Calculated properties

Within DFT (r2SCAN), orthorhombic Y6AgAl5 [No. 65] is found to have a bandwidth of hyperbolic dispersion of 0.00 eV and an average interband contribution to Im(ε) in the 800–2500 nm range of 21. Within r²SCAN+U, hexagonal indium manganite [No. 194] is found to have a linear pressure coefficient of Eg of 15.2 meV/GPa, a theoretical dE_g/d ln V of -2.87 eV, a theoretical volume deformation potential of the minimum direct band gap of -3.66 eV, a volume dependence of the magnetic moment, ∂ln m/∂ln V of 0.34 and a bulk modulus B of 189 GPa. Ba3Au3In8 [Immm] was studied in DFT (r2SCAN), where its n(In 5p) per atom summed over filled states equals 2.3 and its normalized first moment of the occupied In 5p projected density of states about EF equals -2.81 eV. tetragonal RhPt2Zn4 [No. 139] was studied in DFT (r2SCAN), where its rhodium 4d density of states at the Fermi energy per eV per rhodium atom equals 0.21, its platinum 5d density of states at the Fermi energy per eV per platinum atom equals 0.20 and its zinc 3d density of states at the Fermi energy per eV per zinc atom equals 0.009. tetragonal ErMo(CN)8·4H2O [No. 129] was studied in r²SCAN+rVV10, where its n(O 2p) per atom summed over filled states equals 5.0, its VBM-referenced center of mass of the occupied O 2p partial DOS equals -3.80 eV, its n(N 2p) per atom summed over filled states equals 3.6, its VBM-referenced center of mass of the occupied N 2p partial DOS equals -2.57 eV, its n(H 1s) per atom summed over filled states equals 0.4 and its VBM-referenced center of mass of the occupied H 1s partial DOS equals -6.93 eV. Within r²SCAN+rVV10 shifted to the HSE06 gap, monoclinic C2H7AsO2 [No. 15] is found to have a refractive index in the long-wavelength limit of 1.61, a high-frequency dielectric constant of 2.60, a refractive index at 589 nm of 1.63, a long-wavelength Δn of 0.037, a refractive-index anisotropy at 589 nm of 0.040 and a V-number of 57. orthorhombic Bi2CuZrS5 [No. 36] was studied in r²SCAN+rVV10, where its magnitude of the Zr quadrupole coupling constant equals 6.89 MHz and its maximum zirconium nuclear quadrupole resonance (NQR) frequency equals 1.98 MHz. Within DFT (r2SCAN), cubic MgNbRuIr [No. 216] is found to have a first-neighbor distance r(Mg–Ir) of 2.70 angstrom, a first-neighbor distance r(Mg–Ru) of 2.70 angstrom and a first-neighbor distance r(Nb–Ru) of 2.70 angstrom. monoclinic Ba8Sr3 [No. 12] was studied in DFT (r2SCAN), where its density equals 3.19 g cm⁻³. Within DFT (r2SCAN), tetragonal Mg3Ni2Ag [No. 123] is found to have a bare conduction-electron plasma energy Ep of 5.89 eV, a smallest principal Drude plasma energy ħω_p of 5.71 eV, an energy of the lowest plasmon mode of 12.42 eV, a plasmonic FOM (−Re ε/Im ε) at 633 nm of 0.61, a solar-weighted absorptance of an optically thick sample of 29 % and a visible transmittance T_vis at a film thickness of 10 nm of 32 %. Within hybrid DFT (HSE06), LiMnInBr4 [P21/m] is found to have a theoretical lowest direct bandgap of 4.16 eV. rhombohedral Y2Ni15Zn2 [No. 166] was studied in DFT (r2SCAN), where its volume per atom equals 12.5 Å^3/atom. Within DFT (r2SCAN), triclinic MoNi8Ir2 [No. 2] is found to have an unsigned on-site spin magnetic moment (Ir, w/ SOC) of 0.34 μB and a total spin mag. moment incl. SO coupling of 4.29 μB per formula unit. Within DFT (r2SCAN), tetragonal Pr2MgGe2 [No. 127] is found to have an ε″ (interband, 3 eV) of 17 and an ε″ (interband, 5 eV) of 7.3. hexagonal Hf4SiC2As [No. 187] was studied in DFT (r2SCAN), where its normalized first moment of the occupied As 4s projected density of states about EF equals -11.35 eV, its n(As 4p) per atom summed over filled states equals 3.7 and its normalized first moment of the occupied As 4p projected density of states about EF equals -3.30 eV. cubic Ra2YOsO6 [No. 225] was studied in DFT (r2SCAN), where its principal component of the electric field gradient at the radium site equals 0.49 ×10²¹ V/m², its Ra-site field-gradient asymmetry parameter equals 0.00, its principal component of the electric field gradient at the yttrium site equals -0.27 ×10²¹ V/m², its Y-site field-gradient asymmetry parameter equals 0.00, its principal component of the electric field gradient at the osmium site equals 0.00 ×10²¹ V/m² and its principal component of the electric field gradient at the oxygen site equals 5.68 ×10²¹ V/m². orthorhombic LaMgRhIn3 [No. 51] was studied in DFT (r2SCAN), where its formation energy per atom equals -0.65 eV/atom. Within DFT (r2SCAN), Ca2AgIn8 [P4/mmm] is found to have a mean atoms-in-molecules (AIM) charge on Ca of 1.30 e, a mean atoms-in-molecules (AIM) charge on Ag of -0.56 e and a mean atoms-in-molecules (AIM) charge on In of -0.25 e. Within r²SCAN+rVV10, C28H18Cl6Cu2N2O16 [P-1] is found to have a volume per atom of 10.8 Å^3/atom. Within DFT (r2SCAN), triclinic Ca3AgC [No. 2] is found to have a formation energy per atom of -0.13 eV/atom. orthorhombic LiUNpSe4 [No. 74] was studied in r²SCAN+rVV10, where its mean atoms-in-molecules (AIM) basin volume for Li equals 4.4 Å³, its mean atoms-in-molecules (AIM) basin volume for U equals 21.0 Å³, its mean atoms-in-molecules (AIM) basin volume for Np equals 21.6 Å³ and its mean atoms-in-molecules (AIM) basin volume for Se equals 39.1 Å³. orthorhombic CsSm2CuSe4 [No. 63] was studied in r²SCAN+rVV10, where its electron effective mass along a equals 0.28 m0, its electron effective mass along [010] equals 0.99 m0 and its conduction-band effective mass along c equals 1.7 m0. Within DFT (r2SCAN), orthorhombic SrCaPt2Ga4 [No. 38] is found to have a principal component of the electric field gradient at the strontium site of 6.78 ×10²¹ V/m², a Sr-site field-gradient asymmetry parameter of 0.98, a magnitude of the Sr quadrupole coupling constant of 50.0 MHz, a maximum strontium nuclear quadrupole resonance (NQR) frequency of 7.64 MHz, a principal component of the electric field gradient at the calcium site of -3.16 ×10²¹ V/m² and a Ca-site field-gradient asymmetry parameter of 0.94. tetragonal RaMn2Sb2 [No. 139] was studied in r²SCAN+rVV10, where its first-neighbor distance r(Mn–Sb) equals 2.74 angstrom and its first-neighbor distance r(Ra–Sb) equals 3.73 angstrom.